{"compound": "ZnSnPAs", "space_group": "Pmm2", "method": "revPBE+D3(BJ)", "min. optical phonon freq. at Γ (imag. as negative) [cm^-1]": 56.53}
{"compound": "cubic SrTiO3", "space_group": "Pm-3m", "system": "-4.5% biaxial strain in the (001) plane", "method": "DFT (PBE)", "min. optical phonon freq. at Γ (imag. as negative) [cm^-1]": -253.6, "average high-frequency dielectric constant": 6.202, "lab value": "unstrained SrTiO3 (Pm-3m): electronic permittivity 6.2 (square of refractive index)"}
{"compound": "tungsten disulfide", "space_group": "P63/mmc", "system": "uniaxial strain ∥ [11-20]: +1%", "method": "PET-OMAD-S+D3(BJ) (machine-learned potential)", "min. optical phonon freq. at Γ (imag. as negative) [cm^-1]": 33.46}
{"compound": "PdCoGe2", "space_group": "Pmn21", "method": "MACE-MPA-0 (machine-learned potential)", "min. optical phonon freq. at Γ (imag. as negative) [cm^-1]": 79.75}
{"compound": "InScS3", "space_group": "P63/mmc", "method": "DFT (PBE)", "min. optical phonon freq. at Γ (imag. as negative) [cm^-1]": 40.84}
{"compound": "α-quartz SiO2", "space_group": "P3221", "system": "+1% biaxial strain in the (0001) plane", "method": "PET-OMAD-S+D3(BJ) (machine-learned potential)", "min. optical phonon freq. at Γ (imag. as negative) [cm^-1]": 123.6}
{"compound": "zinc-blende SnGe", "system": "biaxial ε∥ = -3%, (001) plane", "method": "GFN1-xTB (tight binding)", "min. optical phonon freq. at Γ (imag. as negative) [cm^-1]": 234.6}
{"compound": "Ru4GeSi3", "space_group": "R3", "method": "DFT (PBE)", "min. optical phonon freq. at Γ (imag. as negative) [cm^-1]": 145.4}
{"compound": "β-PbO2", "space_group": "P42/mnm", "system": "-3% uniaxial strain along [001], other dimensions held", "method": "SevenNet-l3i5 (machine-learned potential)", "min. optical phonon freq. at Γ (imag. as negative) [cm^-1]": 17.89}
{"compound": "titanium disulfide", "system": "two-dimensional crystal, same cell size and shape as ZrS2", "method": "r2SCAN meta-GGA", "remark": "doubtful", "min. optical phonon freq. at Γ (imag. as negative) [cm^-1]": -51.87}
{"compound": "CoPtSi2", "space_group": "Pm", "method": "PET-OMat-S (machine-learned potential)", "min. optical phonon freq. at Γ (imag. as negative) [cm^-1]": 69.73}
{"compound": "Au2InAl3", "space_group": "Fmm2", "method": "MACE-MPA-0 (machine-learned potential)", "min. optical phonon freq. at Γ (imag. as negative) [cm^-1]": 19.86}
{"compound": "Si5CGe4", "space_group": "Imm2", "system": "biaxial ε∥ = +1.5%, (001) plane", "method": "DFT (PBEsol)", "min. optical phonon freq. at Γ (imag. as negative) [cm^-1]": 69.14}
{"compound": "SnGe3Si2N8", "space_group": "Pm", "method": "MACE-MPA-0 (machine-learned potential)", "min. optical phonon freq. at Γ (imag. as negative) [cm^-1]": 88.55}
{"compound": "PtPdNi2", "space_group": "R3m", "method": "PET-OMat-S (machine-learned potential)", "min. optical phonon freq. at Γ (imag. as negative) [cm^-1]": 67.70}
{"compound": "Bi2Te2Se", "space_group": "R-3m", "system": "biaxial ε∥ = -3%, (0001) plane", "method": "SevenNet-0+D3(BJ) (machine-learned potential)", "min. optical phonon freq. at Γ (imag. as negative) [cm^-1]": 33.80}